Task: estimate the ωB97X-D3(BJ) result for gaseous SnMeBr2 (name: dibromo(methyl)tin).
Answer: Sn partial atomic charge (Hirshfeld) 0.41 e, Hirshfeld fragment charge of the CH3 ligand -0.04 e, Hirshfeld charge on each Br atom -0.18 e, Hirshfeld spin population on the Sn atom 0.59, sum of Hirshfeld atomic spin populations over the methyl ligand 0.18 and Hirshfeld spin population on each Br atom 0.12

Task: estimate the ωB97X-D3(BJ) result for gaseous SnCl3⁻ (singlet, anion of: tin trichloride).
Answer: Sn partial atomic charge (Hirshfeld) 0.16 e and Hirshfeld charge on each Cl atom -0.39 e

Q: What does ωB97X-D3(BJ) give for gaseous SnH2(NCMe)⁻ (doublet, in loosely held pieces, anion of: (acetonitrile)dihydridotin)?
A: The Sn partial atomic charge (Hirshfeld) is -0.50 e and the Hirshfeld spin population on the Sn atom is 0.93.

Q: What does ωB97X-D3(BJ) give for gaseous SnCl2(C2H4)⁻ (doublet, in loosely held pieces, anion of: dichloro(ethylene)tin)?
A: The Sn partial atomic charge (Hirshfeld) is -0.12 e, the Hirshfeld charge on each Cl atom is -0.39 e, the Hirshfeld spin population on the Sn atom is 0.88 and the Hirshfeld spin population on each Cl atom is 0.06.

Task: estimate the ωB97X-D3(BJ) result for gaseous SnCl(OH)⁻ (doublet, anion of: chloro(hydroxo)tin).
Answer: Sn partial atomic charge (Hirshfeld) -0.17 e, Cl partial atomic charge (Hirshfeld) -0.45 e, sum of Hirshfeld atomic charges over the OH ligand -0.37 e, Hirshfeld spin population on the Sn atom 0.89, Hirshfeld spin population on the Cl atom 0.05 and Hirshfeld spin population on the hydroxo ligand 0.07

Task: estimate the ωB97X-D3(BJ) result for gaseous SnH(NH2)⁻ (doublet, anion of: amidohydridotin).
Answer: Sn partial atomic charge (Hirshfeld) -0.44 e, q_Hirshfeld(terminal H on central Sn) -0.20 e, net charge on the amido ligand from Hirshfeld population analysis -0.36 e, Hirshfeld spin population on the Sn atom 0.89, Hirshfeld spin population of the monatomic H ligand on the central Sn 0.03 and net spin population on the amido moiety in the Hirshfeld scheme 0.08

Task: estimate the ωB97X-D3(BJ) result for gaseous SnMe2I (name: iododimethyltin).
Answer: Sn partial atomic charge (Hirshfeld) 0.37 e, Hirshfeld group charge of each methyl ligand -0.10 e, I partial atomic charge (Hirshfeld) -0.18 e, Hirshfeld spin population on the Sn atom 0.65, Hirshfeld spin population of each methyl group bound to the central atom 0.12 and Hirshfeld spin population on the I atom 0.12

Q: What does ωB97X-D3(BJ) give for gaseous Sn(NMe2)3 (name: tris(dimethylamido)tin)?
A: The Sn partial atomic charge (Hirshfeld) is 0.44 e, the net charge on each dimethylamido ligand from Hirshfeld population analysis is -0.15 e, the Hirshfeld spin population on the Sn atom is 0.46 and the spin population per NMe2 group (Hirshfeld) is 0.18.

Task: estimate the ωB97X-D3(BJ) result for gaseous SnH2(C2H4) (name: (ethylene)dihydridotin).
Answer: Sn partial atomic charge (Hirshfeld) 0.13 e, Hirshfeld partial charge of each terminal H ligand at the Sn center -0.13 e and Hirshfeld charge on the C2H4 ligand 0.13 e

Q: What does ωB97X-D3(BJ) give for gaseous SnCl(OMe)⁺ (doublet, cation of: chloro(methoxo)tin)?
A: The Sn partial atomic charge (Hirshfeld) is 0.81 e, the Cl partial atomic charge (Hirshfeld) is -0.11 e, the sum of Hirshfeld atomic charges over the OCH3 ligand is 0.30 e, the Hirshfeld spin population on the Sn atom is 0.01, the Hirshfeld spin population on the Cl atom is 0.02 and the Hirshfeld spin on the OMe ligand is 0.98.

Q: What does ωB97X-D3(BJ) give for gaseous Sn(NMe2)3⁺ (singlet, cation of: tris(dimethylamido)tin)?
A: The Sn partial atomic charge (Hirshfeld) is 0.82 e and the net charge on each dimethylamido ligand from Hirshfeld population analysis is 0.06 e.

Task: estimate the ωB97X-D3(BJ) result for gaseous SnMe3(SiCl3) (name: trimethyl(trichlorosilyl)tin).
Answer: Sn partial atomic charge (Hirshfeld) 0.41 e, Hirshfeld group charge of each methyl ligand -0.09 e and Hirshfeld charge on the trichlorosilyl ligand -0.13 e